First-principles data

| formula | system | method | remark | result |
|---|---|---|---|---|
| baddeleyite-type HfO2 | W_Hf-C_O, charge -1, at a 4-fold site of O, C1 symmetry, atom: the defect's C, with 1 W, 3 Hf and 4 O as neighbours | r²SCAN | - | maximum eigenvalue of the atom's 3×3 on-site Hessian block (all other atoms frozen) 39.0 eV/Å²; second-largest eigenvalue of the single-atom Hessian (all other atoms frozen) 13.9 eV/Å²; self-force constant along the softest principal axis with the rest of the lattice frozen 12.0 eV/Å² |
| Mn–Tc pair (neutral atoms, isolated) | lowest state found, E_int/V_nn, with V_nn the nuclear repulsion energy | scalar-relativistic r²SCAN | not checked against measurements; r2SCAN's free Tc atom has a configuration that isn't the lowest in CCSD(T) | screening function φ(0.9 Å) 0.00969; screening function φ(1 Å) 0.00627; screening function φ(1.1 Å) 0.00400; screening function φ(1.2 Å) 0.00245; screening function φ(1.3 Å) 0.00141; screening function φ(1.4 Å) 0.000742 |